First-principles data

formula & space group & method & remark & ω$_{max}$(Γ) [1/cm] \\
\hline
Nb$_{5}$Co & Cmmm & MACE-MPA-0 (machine-learned potential) & without LO-TO splitting & 226 \\
HfSeHBr & R3m & rVV10 & without LO-TO splitting & 1153 \\